Computed values

formula & space group & system & observed & functional & remark & ionization potential [eV] \\
\hline
BiSbTe$_{3}$ & - & 2D sheet, biaxial strain ε$_{∥}$ = +3% & - & r2SCAN & doubtful & 5.40 \\
t-HfO$_{2}$ & - & (100) surface, 10.8 Å thick film & - & WC & - & 5.76 \\
SnSb$_{2}$Te$_{4}$ & R-3m & 2D sheet, 2L & - & LDA & - & 5.03 \\
Ga$_{3}$AsSb$_{2}$ & P3m1 & (11-20) surface, 4.2 Å thick film & - & PBE & - & 4.82 \\
InAs & Pa-3 & (001) surface, 11.1 Å film & InAs (F-43m): ionisation energy 5.3 eV (photoemission threshold) & HSE06 & - & 5.11 \\
C & R-3 & (10-11) surface, 3.9 Å film, hydrogen-capped & - & HSE06@PBE & - & 5.37 \\
BAlN$_{2}$ & Pmn2$_{1}$ & (100) surface, 9.9 Å thick film & - & PBEsol & - & 5.18 \\
B$_{6}$P$_{5}$N & - & 2D sheet & - & r²SCANh & - & 5.51 \\